First-principles data

crystal	space group	case	functional	remark	result	measured
Sr2LiAuIn4	Amm2, no. 38	-	r2SCAN	-	density of states within about 0.2 eV of the Fermi level 0.390 states/eV per atom	-
CrPd6Au2	C2/m	-	SOGGA	not the ground state	density of states within about 0.2 eV of the Fermi level 1.256 states/eV per atom; spin polarisation near the Fermi level 42.74 %; largest spin moment on one atom 2.937 μB	-
W2Ru5Ni	Amm2, no. 38	-1% (001) biaxial strain	r2SCAN	-	density of states within about 0.2 eV of the Fermi level 0.616 states/eV per atom; energy relative to the unstrained cell 5.292 meV/atom; mean in-plane stress, positive in tension -6.341 GPa	-
Gd2Pd6In	P-3m1	-	PBEsol	doubtful	density of states within about 0.2 eV of the Fermi level 0.387 states/eV per atom	-
Hf3Nb3Ir2	Pmm2, no. 25	-	PBEsol	-	density of states within about 0.2 eV of the Fermi level 0.827 states/eV per atom; shear modulus (Hill average) 75.73 GPa; Young's modulus (Hill average) 201.7 GPa; Poisson's ratio (Hill average) 0.332; longitudinal speed of sound in a polycrystal 4.612 km/s; transverse speed of sound in a polycrystal 2.315 km/s	-
Mo4Zr	I4/m, no. 87	-	WC	-	density of states within about 0.2 eV of the Fermi level 0.564 states/eV per atom	-
TiMoS2Se2	P3m1, no. 156	+3% axial strain in the [11-20] direction	r²SCAN+rVV10	-	density of states within about 0.2 eV of the Fermi level 0.248 states/eV per atom	-
Ca2YSe3	P-3m1, no. 164	cell parameters taken from Ca2YS3	r2SCAN	-	density of states within about 0.2 eV of the Fermi level 0.203 states/eV per atom; shear modulus (Hill average) 53.22 GPa; Young's modulus (Hill average) 135.6 GPa; elastic constant C11 168.1 GPa; elastic constant C12 53.38 GPa; elastic constant C13 78.02 GPa	-
Mn2Fe3Co2	Cm	-	HSE12	-	density of states within about 0.2 eV of the Fermi level 0.218 states/eV per atom; spin polarisation near the Fermi level -15.66 %; largest spin moment on one atom 3.674 μB	-
ordered Sn0.4Ge0.6Se0.4Te0.6	R-3m, no. 166	-	r2SCAN	-	density of states within about 0.2 eV of the Fermi level 0.040 states/eV per atom	-
ordered SrIn0.75Al0.25	Pmm2, no. 25	shear strain of +1.2% between the [100] and [001] directions	PBEsol	-	density of states within about 0.2 eV of the Fermi level 0.567 states/eV per atom; energy relative to the unstrained cell 0.170 meV/atom; shear stress 0.126 GPa	-
Mn2Au4Pd3	C2/m	-	HISS	not the ground state	density of states within about 0.2 eV of the Fermi level 0.263 states/eV per atom; spin polarisation near the Fermi level -6.48 %; largest spin moment on one atom 4.601 μB	-
HfIr5Cd4	P4/mmm, no. 123	-	LAK	-	density of states within about 0.2 eV of the Fermi level 0.431 states/eV per atom	-
Y3AlN	Pm-3m	-	N12	-	density of states within about 0.2 eV of the Fermi level 0.388 states/eV per atom; shear modulus (Hill average) 69.82 GPa; Young's modulus (Hill average) 168.8 GPa; elastic constant C11 198.3 GPa; elastic constant C12 46.00 GPa; elastic constant C44 65.88 GPa	-
Heusler-type trimanganese silicide	-	-	r²SCAN+rVV10	-	density of states within about 0.2 eV of the Fermi level 0.601 states/eV per atom; mean Fermi velocity 2.609 10⁵ m/s; spin polarisation near the Fermi level 54.46 %; largest spin moment on one atom 3.095 μB	ordered moment 0.2 μB (Heusler type, for Mn, Mn II site, approximate)
Ti4GaC2O	P-6m2	-	HSE06	-	density of states within about 0.2 eV of the Fermi level 0.277 states/eV per atom	-